* VZr2NbO8 in Cmm2, no. 35: PET-OMat-S (machine-learned potential) volume 12.4 Å³/atom
* Co2NiAg3 in P3m1, no. 156: MACE-MPA-0 (machine-learned potential) energy of formation 0.33 eV/atom